DFT results

compound	system	functional	remark	ε_vert(+2→+1) − E_VBM(a-HfO2) [eV]	structural relaxation energy after vertical charging, q = +2 to q = +1 [eV]	ΔQ (+2/+1) [amu^½ Å]
regular O atom (as a self-trapping site) near the interface of amorphous HfO2 on amorphous SiO2	1.1 Å into the amorphous HfO2 from interface 1, at a site bonded to 2 Hf	hybrid DFT (HSE06)	one site in one model; a metastable level; the glass itself may hold the carrier; this method missed its lab check; includes rebonding	4.95	4.38	7.9